DFT results

formula & symmetry & case & method & lattice thermal conductivity (a) [W/(m K)] & lattice thermal conductivity (b) [W/(m K)] & lattice thermal conductivity (c) [W/(m K)] \\
\hline
tetragonal NbO(PO$_4$) & - & 600 K & r²SCAN & 5.3 & 5.3 & 3.6 \\
BaP$_2$O$_6$ & No. 19 & 300 K & r²SCAN & 2.9 & 1.1 & 1.1 \\